Simulation summary

formula  space group  system  theory  remark  smallest in absolute value of the three ¹⁷⁵Lu principal hyperfine couplings [MHz]  principal ¹⁷⁵Lu hyperfine value (middle in size) [MHz]  principal ¹⁷⁵Lu hyperfine value (largest in size) [MHz]
monoclinic hafnium(IV) oxide  P2₁/c  complex of a lutetium-for-hafnium substitution and a zirconium-for-hafnium substitution, charge +1, spin 1, about C1 symmetry, nucleus: Lu with 7 O at 2.13 to 2.43 Å, part of the defect, 2.25 Å from the atom with the most spin  HSE06  the isotropic part lacks core polarization  -9.11  -21.2  -24.9